Computed values

[PET-OMAD-S (machine-learned potential)] Ga4InAs5 [I-4m2]: volume = 23.8 Å³/atom